DFT results

Formula & Space group & Case & Theory & Remark & Result & measured \\
\hline
Nb6RuAu & Pm-3 & - & HSE06 & - & bulk modulus 220 GPa & - \\
Al2PAs & P-4m2 & -1.2% uniaxial strain along [001] & LDA & - & cell volume per atom 21.1 Å3/atom & - \\
ordered TlCd0.5Zn0.5F3 & P4/mmm & at 6 GPa & B3PW91 & doubtful: the step to a band edge, which was taken from another method's bands, may not hold here & calculated Eg 5.21 eV & - \\
Mg2Pb2SnS5 & R3m & - & r²SCAN & without LO-TO splitting & highest Γ-point phonon frequency 325 cm⁻¹ & - \\
Na2La4Ta2S11O & P1 & at 4.5 GPa & PBEsol & doubtful & ε∞ (isotropic average) 9.014; mean long-wavelength refractive index 3.002 & - \\
zinc blende mercury(II) telluride & - & -1% uniaxial strain along [110] & PET-MAD-S 1.6 (machine-learned potential) & - & lattice thermal conductivity (κxx + κyy + κzz)/3 at 300 K 1.325 W/(m·K); κl,avg (300 K, no isotope scattering) 1.329 W/(m·K) & unstrained HgTe (sphalerite, F-43m): thermal conductivity = 2 W/(m K) (300 K) \\
Ta2FeCoNi4 & Cmmm & - & rMS-RPBEl & - & magnetic moment 0.39 μ_B/atom & - \\
Mo2IrNi & Pmm2 & - & optB86b-vdW & - & cell volume per atom 14.0 Å3/atom & - \\
LaYV2O8 & I-4m2 & - & r²SCAN & - & cell volume per atom 14.3 Å3/atom & - \\
BiAsTe3 & Cm & - & LDA & - & cell volume per atom 30.9 Å3/atom & - \\
ordered Mg0.2Cd0.8Te0.4Se0.6 & P1 & - & HSE06 & - & electron effective mass m* 0.13 m_e & - \\
Zr2SiPTe2 & P-4m2 & - & rVV10 & - & elastic stiffness coefficient c33 50.83 GPa; elastic stiffness coefficient c44 18.04 GPa; Poisson's ratio from the Hill-averaged bulk and shear moduli 0.235 & - \\
CsAgCdO2 & C2/m & - & PBEsol & without LO-TO splitting & highest Γ-point phonon frequency 422 cm⁻¹ & - \\
BaAg2Al & R-3m & - & AM05 & - & formation energy -0.22 eV per atom & - \\
Li3PS4 (lithium tetrathiophosphate) & P-43m & - & HSE06 & - & calculated Eg 4.30 eV & - \\
ordered FeAl0.75Ga0.25Ge & I4mm & - & LAK & - & calculated Eg 0.00 eV & - \\
Co2Sn3Pb & Fmm2 & - & LDA & - & N(E) within ~0.4 eV of EF 0.611 states/eV per atom & - \\
Mg2Hg4SeS5 & Cm & - & r2SCAN+D3(BJ) & doubtful: it includes the strain energy of another functional's geometry & formation energy referenced to the Cmc21 phases of MgHg2S3 and MgHg2Se3 7.742 meV per atom & - \\
RbK3Zn2As2H2 & Pm & -1.2% uniaxial strain along [001] & r²SCAN & - & ε(0) 9.1 & - \\
SnMo2S5Se & Cm & -1% biaxial strain in the (001) plane & r2SCAN+rVV10 & without LO-TO splitting & highest Γ-point phonon frequency 457 cm⁻¹ & - \\
HfRuCoAl & F-43m & - & PET-OMat-S (machine-learned potential) & - & cell volume per atom 14.5 Å3/atom & - \\
spinel CdIn2O4 & Fd-3m & +2% biaxial strain in the (110) plane, other dimensions held & r²SCAN & - & E(ε) − E(0) 11.04 meV per atom; mean in-plane normal stress in the tension-positive convention 6.096 GPa & - \\
AlN (aluminium nitride) & F-43m & +2% biaxial strain in the (001) plane, other dimensions held & MEAM (force field) & - & E(ε) − E(0) 12.27 meV per atom; mean in-plane normal stress in the tension-positive convention 8.995 GPa & - \\
CuPt4 & I4/m & - & HSE06 & - & cell volume per atom 14.6 Å3/atom & - \\